[r2SCAN meta-GGA] diamond-cubic germanium, defect pair of a substitutional Ga dopant and a substitutional C dopant, expt. lattice, Q = -1: mean Bader charge per atom for 3 Ge atoms lying 2.6 Å from the defect center = 0.35 e, mean Bader charge per atom for 3 Ge atoms lying 3.1 Å from the defect center = -0.10 e, mean Bader charge per atom for 5 Ge atoms lying 4.0 Å from the defect center = -0.02 e, mean Bader charge per atom for 2 Ge atoms lying 4.2 Å from the defect center = -0.01 e, mean Bader charge per atom for 3 Ge atoms lying 4.3 Å from the defect center = -0.01 e, mean Bader charge per atom for 3 Ge atoms lying 4.7 Å from the defect center = -0.02 e
[r2SCAN meta-GGA] ZrN (space group Fm-3m), Ge on Zr's site: net Bader charge of germanium = 1.09 e, Ge site moment, m(Ge) = 0 μB, trace of the relaxation volume tensor = 1.5 Å3, d_min(Ge-N) = 2.30 Å
[r2SCAN meta-GGA] hexagonal rhenium (space group P6₃/mmc), vacancy-mediated migration of Ge, Re-site substitutional–vacancy pair, vacancy also on the Re site: QB(Ge, TS) from Bader charge analysis = -0.16 e, magnetic moment of Ge at the transition state = 0 μB, relaxation volume ΔV_rel at the transition state = -3.5 Å3, d_min(Ge-Re) at the TS = 2.59 Å
[r2SCAN on r2SCAN+rVV10 geometries] (100)-oriented Si₀.₅Ge₀.₅ in the 2×1 dimer reconstruction with one chemisorbed H at every dimer atom, surface Ge atom (bonded to H and 2 Ge, and to Al of the adsorbate; 0.3 Å above the adsorbate-free surface's top heavy atom) beside reacted Al(NMe2)3 (inserted into a surface Ge-Si bond), areal coverage of 0.82 per square nanometer (remark: one random arrangement of the alloy; other products may be lower): ground-state q_Bader(Ge) = -0.17 e, Bader atomic charge q(Ge) in the core-hole final state, hole charge counted = -0.29 e